First-principles data

| compound | theory | result |
|---|---|---|
| oxygen on a monolayer of Ru on Ag(111) at -3% strain | the mean of r2SCAN and BEEF-vdW | adsorption energy of atomic oxygen at 1/4 monolayer coverage -3.73 eV; differential adsorption energy of oxygen on going from 1/4 to 1/2 monolayer -3.34 eV; differential O adsorption energy from 1/2 to 1 ML -2.39 eV; work function at 1/4 ML relative to the clean surface -0.14 eV; perpendicular O vibrational frequency at 1/4 ML 363 cm^-1; energy of surface–subsurface layer interchange in the presence of chemisorbed O 1.3 eV per atom |
| molecular (HO)₃Si-OSi(OH)₃ | CCSD(T) at the basis limit | BDE(Si–O) 6.529 eV; energy change on reaction with one fluorine atom -0.662 eV; ΔE_rxn (with CF radical) -1.007 eV |
| the reaction of HF and CH3OH with H2FSi-OCH3 | OrbMol (a learned potential, on PBE0 structures) | E_act -0.344 eV; reaction energy -0.311 eV |
| interfacial O-Si⁴⁺-O hop of Ge in Si(110)/SiO₂ (model D, site 28, θ(Si-O-Si) = 158°, 135°) | PET-MAD (a learned potential) | formation energy referenced to the atom in crystalline Si 4.66 eV; reaction energy of the hop -0.674 eV |
| gallium impurity occupying silicon site 3 in plane 2, surrounded by 4 Si, at an amorphous Ti₀.₃₃Si₀.₆₇ contact on silicon (sample 1) | r2SCAN (VASP, unrelaxed) | segregation energy ΔE_seg vs. bulk -0.714 eV; change in electron Schottky barrier height 0.243 eV |
| -0.1%-strained Si(110)/SiO₂ interface model A with C migrating across site 6 on the Si³⁺–O–Si⁴⁺ path (θ(Si–O–Si) = 131°) | PET-MAD (a learned potential) | formation energy referenced to the atom in crystalline Si 4.51 eV; E_mig 0.742 eV |
| chemisorbed oxygen on Pd(111) with -2% lattice strain | r2SCAN (VASP, free layers: 2, k points: 12, layers: 4) | adsorption energy of atomic oxygen at 1/4 monolayer coverage -1.42 eV; differential adsorption energy of oxygen on going from 1/4 to 1/2 monolayer -0.559 eV; differential O adsorption energy from 1/2 to 1 ML 0.89 eV; perpendicular O vibrational frequency at 1/4 ML 484 cm^-1 |
| O adlayer on a monolayer V film on the Mo(110) substrate | the mean of r2SCAN and BEEF-vdW | adsorption energy of atomic oxygen at 1/4 monolayer coverage -5.34 eV; differential adsorption energy of oxygen on going from 1/4 to 1/2 monolayer -4.84 eV; differential O adsorption energy from 1/2 to 1 ML -3.97 eV; work function at 1/4 ML relative to the clean surface -0.01 eV; perpendicular O vibrational frequency at 1/4 ML 474 cm^-1; energy of surface–subsurface layer interchange in the presence of chemisorbed O 0.39 eV per atom |
| Σ5(210) grain boundary in Cu with S at interstitial site 1 and a vacancy at the loose site (4-fold supercell) | PET-MAD (a learned potential) | grain boundary segregation energy per defect -0.569 eV; GB expansion eGB 0.692 Å |
| a Σ5(310) grain boundary in W with B in hole 1, in a 3-fold cell | LDA (SIESTA, on a learned potential's structure, single-ζ, transmission mesh ang: 220) | specific resistance 1.048 fΩ m² |
| Ru (112̄1) grain boundary with substitutional S at the tight site | LDA (CP2K, unrelaxed, minimal basis) | specific resistance 0.486 fΩ m² |
| As substituting for Si in the amorphous Ti₀.₅₀(Si,Ge)0.50 contact film on Si₀.₅Ge₀.₅ (site 7 with 7 Ti, 2 Ge and 1 Si neighbors, wide sample 3) | a tunnelling model on r2SCAN (VASP, relaxed) | log₁₀[ρc/(Ω cm²)] -9.00 |
| B for Si in plane 1 (site 2, with 1 Ti and 4 Si as neighbours) at a contact of amorphous Ti0.33Si0.67 on Si, sample 3 | PET-MAD (a learned potential, unrelaxed) | segregation energy ΔE_seg vs. bulk -0.179 eV |
| a-Ti₀.₅₀(Si,Ge)0.50/Si₀.₅Ge₀.₅ interface model 9 with Al_Ge in plane 5 (site 3, first shell of 3 Ge and 1 Si) | a tunnelling model on HSE06 + spin-orbit coupling | log₁₀[ρc/(Ω cm²)] -9.37 |
| Si⁰–Si²⁺–O pathway for silicon migration (entry 4, Si–Si distance of 2.37 Å and Si–O–Si angle of 126°) in model A of the interface between (001) silicon and SiO₂ at +2.0% strain | PET-MAD (a learned potential) | formation energy referenced to the atom in crystalline Si 3.30 eV; E_mig 0.522 eV |
| substitutional phosphorus dopant at the a-Ti₀.₅₀(Si,Ge)0.50-on-Si₀.₅Ge₀.₅ contact (wide sample 10, atomic layer 1, Si site 1, neighbouring atoms: 3 Ge and 1 Si) | r2SCAN (VASP, relaxed) | segregation energy ΔE_seg vs. bulk -0.86 eV; change in electron Schottky barrier height -0.108 eV; ΔV on dopant incorporation -0.0714 Å3 |
| O-doped W Σ17(410) grain boundary (interstitial site 1) | r2SCAN (our DFT code, on a learned potential's structure) | specific resistance 1.383 fΩ m² |
| O hopping along Si⁰-Si¹⁺-O at a Si(111)/SiO2 interface, model E (entry 21: Si-Si 2.38 Å, Si-O-Si 127°) at -1.5% strain with charge +1 | HSE06 (VASP, on a learned potential's structure) | reaction energy of the hop 5.28 eV; E_mig 5.28 eV |
| Σ11(113) copper grain boundary with oxygen occupying interstice 1 and carbon replacing the host atom at the spacious site | r²SCAN | grain boundary segregation energy per defect -0.983 eV; EGB -2.62 J/m2; GB expansion eGB 2.23 Å; specific resistance 1.054 fΩ m² |
| oxygen on Cu(111) | HSE06 (our DFT code, free layers: 2, k points: 12, layers: 4) | adsorption energy of atomic oxygen at 1/4 monolayer coverage -1.13 eV; differential adsorption energy of oxygen on going from 1/4 to 1/2 monolayer 0.518 eV; differential O adsorption energy from 1/2 to 1 ML 1.67 eV; work function at 1/4 ML relative to the clean surface 1.2 eV |
| As hopping along O-Si⁴⁺-O at a thick Si(001)/SiO2 interface, model F (around 27: Si-O-Si 159° and 179°) at +4.0% strain | r2SCAN (CP2K, on a learned potential's structure, spin orbit: False) | formation energy referenced to the atom in crystalline Si 3.14 eV; reaction energy of the hop -1.32 eV |
| Ir Σ3(112) GB + S (interstitial, site 1) | r2SCAN (VASP, on a learned potential's structure, coarse mesh) | grain boundary segregation energy per defect -0.856 eV |
| oxygen on a monolayer of Al on V on Al(111) | the mean of r2SCAN and BEEF-vdW | adsorption energy of atomic oxygen at 1/4 monolayer coverage -4.19 eV; differential adsorption energy of oxygen on going from 1/4 to 1/2 monolayer -4.47 eV; differential O adsorption energy from 1/2 to 1 ML -5.24 eV; work function at 1/4 ML relative to the clean surface -0.01 eV; perpendicular O vibrational frequency at 1/4 ML 373 cm^-1; energy of surface–subsurface layer interchange in the presence of chemisorbed O 0.55 eV per atom |
| oxygen adlayer formed by exposing Ru(0001) to 15 langmuirs of O₂ at 400 K | kinetic Monte Carlo on BEEF-vdW (Quantum ESPRESSO, hop ceiling: 5) | oxygen coverage 0.67 ML |
| loss of CF₂ from (H₃SiO)₃Si–CF₃ | MP2 (Psi4) | E_act 1.500 eV; reaction energy 0.715 eV |
| Se in a void of the film (site 2, with 3 Ti and 7 Si as neighbours) at a contact of amorphous Ti0.50Si0.50 on Si, wide sample 2 | HSE06 + spin-orbit coupling | segregation energy ΔE_seg vs. bulk -2.36 eV; change in electron Schottky barrier height -0.0317 eV |
| oxygen adlayer on Ag(111) | r2SCAN (VASP, free layers: 2, k points: 12, layers: 4) | adsorption energy of atomic oxygen at 1/4 monolayer coverage -0.454 eV; work function at 1/4 ML relative to the clean surface 1.2 eV |
| chemisorbed oxygen on Pt(111) with +1% lattice strain | r2SCAN (VASP, four layers) | adsorption energy of atomic oxygen at 1/4 monolayer coverage -1.29 eV; differential adsorption energy of oxygen on going from 1/4 to 1/2 monolayer -0.779 eV; work function at 1/4 ML relative to the clean surface 0.12 eV |
| Si-site Ga at the junction of amorphous Ti₀.₅₀(Si,Ge)0.50 with Si₀.₅Ge₀.₅ (sample no. 13, layer 1, site no. 1, local environment: 2 Ge, 2 Si) | PET-MAD (a learned potential, unrelaxed) | segregation energy ΔE_seg vs. bulk 0.113 eV |
| Ru (202̄1) grain boundary with interstitial C at site 1 and substitutional S at the loose site | LDA (SIESTA, unrelaxed, minimal basis) | specific resistance 0.5165 fΩ m² |
| O* on the Rh(111)-supported Al monolayer with +0.7% applied strain | the mean of r2SCAN and BEEF-vdW | adsorption energy of atomic oxygen at 1/4 monolayer coverage -4.73 eV; differential adsorption energy of oxygen on going from 1/4 to 1/2 monolayer -4.63 eV; differential O adsorption energy from 1/2 to 1 ML -4.82 eV; perpendicular O vibrational frequency at 1/4 ML 479 cm^-1; energy of surface–subsurface layer interchange in the presence of chemisorbed O 0.97 eV per atom |
| oxygen on a monolayer of Al on Re(0001) at +2% strain | the mean of r2SCAN and BEEF-vdW | adsorption energy of atomic oxygen at 1/4 monolayer coverage -4.64 eV; differential adsorption energy of oxygen on going from 1/4 to 1/2 monolayer -4.32 eV; differential O adsorption energy from 1/2 to 1 ML -4.87 eV; perpendicular O vibrational frequency at 1/4 ML 474 cm^-1; energy of surface–subsurface layer interchange in the presence of chemisorbed O 1.2 eV per atom |